Calculated properties

Formula	System	Theory	Remark	Result
O vacancy near the a-Al₂O₃/monolayer-WSe₂ interface	1.7 Å from interface 1 in a-Al₂O₃, coordinated by 3 Al	TASK	one site in one model; not converged with the cell's size; a lower structure may be missing; the same calculation in HSE06 missed its lab check	transition level above valence band of monolayer WSe2 (+2/0) 0.26 eV
an O vacancy with added NH near the interface of amorphous HfO2 on monolayer WSe2	2.0 Å into the amorphous HfO2 from interface 1	r2SCAN+rVV10	one site in one model; one charge is only metastable; the glass itself may hold the carrier; the passivant doesn't stay bonded at the defect; the same calculation in HSE06 missed its lab check	transition level above valence band of monolayer WSe2 (0/-2) 1.83 eV